Calculated properties

crystal  symmetry  case  theory  remark  electron effective mass [electron masses]
Na2TaNbO6  No. 123  -  PBE  doubtful  0.41
RbScHf2O6  Amm2  -  r²SCAN  doubtful  2.01
chalcopyrite silver aluminium telluride  -  -  PBEsol  -  0.10
tantalum(V) oxide  No. 25  ε_[010] = -1.2%, uniaxial  PBEsol  -  0.58
HfSn3O8  P2/m  +2.4% biaxial strain in the (001) plane, other dimensions held  PBE  -  0.19
In4Ga2P3As3  Cm  -  r²SCAN  -  0.05
Pb2HfTiO6  Fm-3m  +1% biaxial strain in the (001) plane  mBJ  doubtful  1.18
BaHF  F-43m  -  LAK  -  1.45
LiYTe2  R-3m  -  PBEsol  -  0.36
barium digermanate  No. 2  -  LAK  -  0.34
Ta3NbN4O4  Cm  -  r²SCAN  doubtful  1.26
B3 aluminium phosphide  -  (111) plane strained biaxially by +0.8%  PBEsol  -  0.33
Cu4ClI3  No. 8  -  PBEsol  -  0.17
SrPbTi2O6  No. 123  (001) plane strained biaxially by -2%  r2SCAN+rVV10  doubtful  0.64
ScInAl2O6  No. 164  -  r²SCAN  -  0.47
Hf2Sn2SeS7  No. 1  -  PBE  doubtful: the gap is so narrow that the bands may be inverted  0.47